Simulation summary

Compound; Space group; Theory; Energy of formation [eV per atom]
TiNi6Zn5; #10; DFT (r2SCAN); -0.3
Ir5Ge7; I4mm; DFT (r2SCAN); -0.3